formula, space group, functional, result
tetragonal Rb3NiH5, No. 127, r²SCAN, electric field gradient (EFG) V_zz at nickel nuclei 0.75 ×10²¹ V/m²; electric field gradient asymmetry η at the nickel nucleus 0.74; magnitude of C_Q(Ni) 2.92 MHz; highest Ni NQR frequency 1.59 MHz
Sc3GeTe2, Fddd, r²SCAN, electric field gradient (EFG) V_zz at germanium nuclei 0.49 ×10²¹ V/m²; electric field gradient asymmetry η at the germanium nucleus 0.10; magnitude of C_Q(Ge) 2.31 MHz; highest Ge NQR frequency 0.384 MHz
orthorhombic CsYCdTe3, No. 63, r2SCAN+rVV10, electric field gradient (EFG) V_zz at cadmium nuclei -5.03 ×10²¹ V/m²; electric field gradient asymmetry η at the cadmium nucleus 0.41
Rb3AuTe, P21/m, r2SCAN+rVV10, electric field gradient (EFG) V_zz at tellurium nuclei -5.18 ×10²¹ V/m²; electric field gradient asymmetry η at the tellurium nucleus 0.93
orthorhombic Nb12Pt3In, No. 47, r²SCAN, electric field gradient (EFG) V_zz at indium nuclei -0.89 ×10²¹ V/m²; electric field gradient asymmetry η at the indium nucleus 0.28; magnitude of C_Q(In) 16.6 MHz; highest In NQR frequency 2.75 MHz
monoclinic ScPu2Br6, No. 12, r2SCAN+rVV10, electric field gradient (EFG) V_zz at scandium nuclei -1.76 ×10²¹ V/m²; electric field gradient asymmetry η at the scandium nucleus 0.56; magnitude of C_Q(Sc) 9.36 MHz; highest Sc NQR frequency 1.94 MHz
CoNiSb6, C2/m, r²SCAN, electric field gradient (EFG) V_zz at cobalt nuclei -2.03 ×10²¹ V/m²; electric field gradient asymmetry η at the cobalt nucleus 0.45; magnitude of C_Q(Co) 20.6 MHz; highest Co NQR frequency 4.33 MHz; electric field gradient (EFG) V_zz at nickel nuclei -1.75 ×10²¹ V/m²; electric field gradient asymmetry η at the nickel nucleus 0.31
triclinic C16H13Cl, No. 2, r2SCAN+rVV10, electric field gradient (EFG) V_zz at chlorine nuclei 34.5 ×10²¹ V/m²; electric field gradient asymmetry η at the chlorine nucleus 0.13; magnitude of C_Q(Cl) 68.2 MHz; highest Cl NQR frequency 34.2 MHz